1. zinc-blende InSb (F-43m), (110) surface, 4.7 Å film: MACE-MPA-0 (machine-learned potential) E$_{surf}$ 0.33 J m⁻²
2. (0 0 1)-oriented TlCl surface (Fm-3m, no. 225), film thickness 6.5 Å: PBEsol (remark: doubtful: it includes the strain energy of another functional's geometry) E$_{surf}$ 0.06 J m⁻²
3. (0 1 0)-oriented Hg$_{3}$Se$_{2}$Te surface (Imm2, no. 44), film thickness 6.8 Å: Stillinger-Weber (force field) E$_{surf}$ 0.51 J m⁻²
4. (11-20)-oriented TaWC surface (P3m1, no. 156), film thickness 7.7 Å: r²SCAN E$_{surf}$ 3.65 J m⁻²
5. (11-20)-oriented CdAs$_{2}$O$_{6}$ surface (P-31m, no. 162), film thickness 9.8 Å: PBEsol E$_{surf}$ 1.15 J m⁻²
6. (1 1 0)-oriented CrMnTe$_{2}$ surface (P4/mmm, no. 123), film thickness 11.5 Å: PBE E$_{surf}$ 0.28 J m⁻²
7. TiW (P21/m), (001) surface, 15.4 Å film: PET-MAD-S 1.6 (machine-learned potential) E$_{surf}$ 2.71 J m⁻²
8. (0 0 1)-oriented PtGe$_{2}$ surface (Pnnm, no. 58), film thickness 5.8 Å: PBE (remark: doubtful: it includes the strain energy of another functional's geometry) E$_{surf}$ 0.92 J m⁻²
9. (1 0 0)-oriented CdZn$_{2}$S$_{2}$Se surface (I-4m2, no. 119), film thickness 5.9 Å: LDA (remark: doubtful: it includes the strain energy of another functional's geometry) E$_{surf}$ 0.59 J m⁻²
10. HfZrCN (P4/mmm), (110) surface, 9.2 Å film: PBE E$_{surf}$ 1.44 J m⁻²
11. (11-20)-oriented SnCd$_{2}$Se$_{2}$Te surface (P-3m1, no. 164), film thickness 8.3 Å: PBEsol E$_{surf}$ 0.37 J m⁻²
12. (11-20)-oriented LiFeO$_{2}$ surface (R-3m, no. 166), film thickness 8.4 Å: PBEsol E$_{surf}$ 1.33 J m⁻²